First-principles data

rearranged form of bare C54-TiSi2(001), after adsorbing 11.5 H per nm², removal of one surface atom as SiH4(g), cell area 1.57 nm²; r2SCAN+rVV10 (remark: not checked against measurements; a rebuilt layer, which a real surface needn't reach; an upper bound); removal energy (at the easiest site found, with any ligands taken from the surface) 1.62 eV
rock-salt AlN co-doped with 33.3 at.% Zn and 16.7 at.% V (cation basis), zero external stress, random alloy modelled by one Al24Zn16V8N48 SQS; r2SCAN+rVV10; effective coordination number of N 5.3; mean bond length of N 2.037 Å
Si-I, Na_{i}-B_{Si} pair, minimum-energy configuration at every charge state; DFT-HSE06; change in formation energy at a hydrostatic volume change of -1.5% (charge 0) -23 meV; change in formation energy at a hydrostatic volume change of +1.5% (charge 0) 20 meV; change in formation energy at -2% biaxial strain in the (001) plane in the most favourable orientation (charge 0) -30 meV; change in formation energy at +2% biaxial strain in the (001) plane in the most favourable orientation (charge 0) 42 meV; change in formation energy at -1% strain under uniaxial stress along [110] in the most favourable orientation (charge 0) -16 meV; change in formation energy at +1% strain under uniaxial stress along [110] in the most favourable orientation (charge 0) 1 meV
gas-phase dissociation HNEt2 → NHEt + C2H5, parent molecule: diethylamine; B2GP-PLYP-D3(BJ)//ωB97X-D3(BJ) (remark: not checked against measurements); bond dissociation energy at 0 K 3.36 eV
amorphous phase of In-Ga-Zn-O with 2:1:1 cation stoichiometry, In atom (with a share of the trapped electrons; neighbours O at 2.14, 2.19, 2.22, 2.29 and 2.53 Å; nearest metal Zn at 2.85 Å; 1.84 Å from the defect) at an O vacancy (charge 0; the missing O was bonded to 3 In and 1 Zn; nearest metals In at 1.8 Å, In at 2.0 Å, Zn at 2.1 Å, In at 2.6 Å and Ga at 3.3 Å); DFT-r2SCAN (remark: not checked against measurements; a learned potential made the glass; with the core hole its sign may differ); initial-state In 1s binding-energy shift (relative to its element's mean in the defect-free film) 0.19 eV; initial-state In 1s binding-energy shift (relative to the same atom without the defect) 0.50 eV
NiAl (Pm-3m), Pd on Ni's site at the antiphase boundary on (110), with a shift of 1/2[1-11], after sliding sideways from the ideal structure; DFT-r2SCAN; Bader charge of Pd (on the site nearest the fault plane) -2.16 e; distance from Pd to its nearest atom (on the site nearest the fault plane) 2.532 Å; Bader charge of Pd (far from the fault) -2.32 e; distance from Pd to its nearest atom (far from the fault) 2.544 Å; relaxation volume (far from the fault) 5.4 Å³
cubic In2O3, Hf_{In} center, C2 site of the In sublattice, net charge +1, 1x10^20 defects per cm^3, ignoring scattering by free electrons and holes; PBEsol (partly with r2SCAN force constants) + T-matrix and Boltzmann transport (remark: the same calculation in r2SCAN missed its lab check on dopants that give free carriers; the defect's scattering is probably a little low); lattice thermal conductivity at 300 K (free paths limited by boundaries to 20 nm) 3.50 W/(m K); lattice thermal conductivity at 300 K (free paths limited by boundaries to 100 nm) 5.84 W/(m K); lattice thermal conductivity at 300 K (free paths limited by boundaries to 1000 nm) 9.77 W/(m K)
atomic F adsorbed on α-cristobalite SiO2(101) with 2.4 OSiMe3 and 2.4 OH per nm², 0.61 adsorbates per nm²; r2SCAN+rVV10 (remark: distant slab atoms move, so it may depend on the cell's size; one of several forms of this termination; at best metastable, as a reacted form is lower in r2SCAN+rVV10); net Bader charge on the adsorbate -0.86 e; vacuum level shift on adsorption -0.33 eV; magnitude of the adsorbate's Hirshfeld spin moment 0.03 μB
gas-phase reaction Sn(OEt)4 + H2S → Sn(OEt)3(SH) + EtOH; transition-state theory on CCSD(T)//PBE0-D3(BJ) (remark: not checked against measurements; the barrier from the reactants' complex may be much higher); log10 of the rate per molecule in s⁻¹ under 100 Pa of the co-reactant (200 °C) 0.7; log10 of the rate per molecule in s⁻¹ under 100 Pa of the co-reactant (300 °C) 0.9; log10 of the rate per molecule in s⁻¹ under 100 Pa of the co-reactant (400 °C) 1.1
Ga dangling bond (backed by three N) with Si in place of the Ga near the interface of SiO2 on the polar faces of Al0.25Ga0.75N, in the Al0.25Ga0.75N layer, 0.6 Å from its metal-polar (0001) boundary with SiO2 (interface 1); DFT-HSE06 (remark: one site in one model; shallow levels aren't counted; its depth differs with its charge); stable charge with the Fermi level at the VBM of Al0.25Ga0.75N 2 e; stable charge with the Fermi level at the CBM of Al0.25Ga0.75N 0.00 e
single F-for-O substitution in an amorphous oxide with cation composition In:Ga:Zn = 1:1:4, averaged across sites; DD-PBE0 (remark: a learned potential made the glass; not checked against measurements; the sites that gave a value needn't be typical); reaction energy of filling the O vacancy (negative if favourable) (from ½F2, charge 0 when empty and +1 when filled, Fermi level at the conduction band minimum) -3.96 eV; reaction energy of filling the O vacancy (negative if favourable) (from ½F2, charge +2 when empty and +1 when filled, Fermi level at the conduction band minimum) -5.17 eV
NHNH on Rh(211); rev-vdW-DF2 (remark: this method missed its lab check on binding energies); harmonic free energy of adsorption at 10 Pa (200 °C) -1.30 eV; harmonic free energy of adsorption at 10 Pa (300 °C) -1.02 eV; harmonic free energy of adsorption at 10 Pa (400 °C) -0.75 eV
SiC (F-43m), Si_C antisite at the Si core of the Lomer edge dislocation, Burgers vector 1/2⟨110⟩, line along ⟨110⟩, glide plane (001), core structure: 5/7 ring, one defect per 12.3 Å of line; DFT-r2SCAN (remark: the crystal between the cell's cores is strongly sheared); distance from Si to its nearest atom (in the bulk, charge 0) 2.15 Å; Löwdin charge of Si (in the bulk, charge 0) -0.18 e; relaxation volume (in the bulk, charge 0) 15.8 Å³
acetic acid adsorbed on bare α-Al2O3(0001), coverage 0.73 per nm², reacted: split into C2H3O2 (on Al) and H (on O), 1 O-H bond opened; ωB97M-V//r2SCAN+rVV10 (remark: other products may be lower); reactive adsorption energy from the gas (negative if exothermic) -2.33 eV
rutile TiO2, (110) film strained 50% of the way to the lattice of IrO2, space group Cmm2, the ideal rutile cell's axes a ≤ b; r2SCAN+rVV10 (remark: not checked against measurements); lattice constant a 4.534 Å; lattice constant b 4.534 Å; lattice constant c 3.056 Å; volume per formula unit 31.41 Å³; largest deviation of a cell angle from 90° 0.1 degrees
near-interface Al dangling bond back-bonded to three N for Si3N4 on polar Al0.25Ga0.75N faces, 0.7 Å into the Al0.25Ga0.75N from interface 1, the metal face, (0001), of Al0.25Ga0.75N against Si3N4, total charge +1, reaction: Al-H + H on an anion → bare Al + H2; DFT-r2SCAN (remark: one path at one site in one model; not checked against measurements); energy of the initial state relative to the neutral dangling bond alone, H2 in the gas and a hole at the valence edge of Al0.25Ga0.75N -3.24 eV; energy of the transition state relative to the neutral dangling bond alone, H2 in the gas and a hole at the valence edge of Al0.25Ga0.75N -2.16 eV; energy of the final state relative to the neutral dangling bond alone, H2 in the gas and a hole at the valence edge of Al0.25Ga0.75N -2.36 eV
intermetallic YCd3 (Fm-3m), cell and coordinates from the r²SCAN meta-GGA; DFT-r2SCAN; product ρλ of resistivity and mean free path (constant mean free path) 15.5 ×10⁻¹⁶ Ω m²
Cl_O in a-InGaZnO4, E_F = E_C, μ = ½E(Cl2) and ½E(O2), site with original d(O–Ga) = 1.86 Å, d(O–Zn) = 1.97 Å, d(O–In) = 2.21 Å; HSE06 (relaxed in HSE06) (remark: a learned potential made the glass; not checked against measurements; one site in one model); formation energy (charge +1) 2.25 eV
gaseous AlEt3(NHMe2); PBE0-D3(BJ); dipole moment 4.20 D; HOMO energy -6.24 eV; computed HOMO-LUMO gap 5.77 eV; zero-point energy 761.1 kJ/mol; standard entropy at 298 K 528 J/(mol K); harmonic wavenumber of the strongest infrared band 3005 cm-1
AlF3(ads) → AlF2(ads) + F(ads) on the W(110) surface; r2SCAN+rVV10//rev-vdW-DF2 (remark: this method puts whole depositions too far uphill); reaction energy (each species adsorbed separately) 0.51 eV
amorphous In-Ga oxide (In:Ga = 1:2), O atom (bonded to 3 Ga at 1.84 to 2.03 Å), defect-free, quenched sample 1; LAK on r2SCAN geometries (remark: such values missed their lab check; a learned potential made the glass); quadrupole coupling C_Q of ¹⁷O 5.76 MHz
tantalum silicide TaSi2 (P6_222), V_Ta-V_Si divacancy; PBEsol + transition-state theory with r2SCAN vibrations (remark: the same calculation in r2SCAN missed its lab check on diffusion in compounds; a lower path may exist); log10 of the defect's own diffusion coefficient in cm²/s at 300 °C (in the basal plane) -27.1
monoclinic (P21/c) HfO2 with Sc on 6.25% of the cation sites and Ta on 6.25% of the cation sites, stress-free, one quasi-random Hf28Sc2Ta2O64 cell; r2SCAN+rVV10; mean Born effective charge of Sc 3.97 e; mean Born effective charge of Hf 5.15 e; mean Born effective charge of Ta 6.20 e; mean Born effective charge of O -2.57 e
gas-phase dissociative electron attachment e⁻ + SiMeBr → SiMe⁻ + Br; B2GP-PLYP-D3(BJ)//ωB97X-D3(BJ) (remark: not checked against measurements); thermochemical threshold energy at 0 K 3.06 eV